monazite-type BiPO4, point defect O_i by r²SCAN with HSE06 band edges -> N_unpaired (q = +2) 0.00, N_unpaired (q = +1) 1, N_unpaired (q = 0) 0.00, N_unpaired (q = -2) 0.00
antifluorite Na2Se (Fm-3m), N on Se's site by r²SCAN+rVV10 with HSE06 band edges -> N_unpaired (q = +3) 2
orthorhombic Ti2BaO5 (Pnma), point defect V_Ti, site 4c at 0.15 0.25 0.59 by r²SCAN with HSE06 band edges -> N_unpaired (q = +4) 2
hexagonal Y2O2S, point defect Y_i by r²SCAN with HSE06 band edges -> N_unpaired (q = -2) 1
monoclinic AgMoO6P (P21/c), point defect Nb_Mo, site 4e at 0.38 0.6 0.13 by r²SCAN with HSE06 band edges -> N_unpaired (q = +1) 0.00
hexagonal Ti3Mg2O8 (P63mc), point defect O_i by r²SCAN with HSE06 band edges (remark: further charges may be stable) -> N_unpaired (q = +4) 2
Mg2V2O7 (P-1), Mg vacancy, site 2i at 0.01 0.29 0.08 by r²SCAN with HSE06 band edges -> N_unpaired (q = 0) 0.00
sulvanite-type VCu3Te4, point defect I_Te by r²SCAN+rVV10 with HSE06 band edges (remark: further charges may be stable) -> N_unpaired (q = -1) 2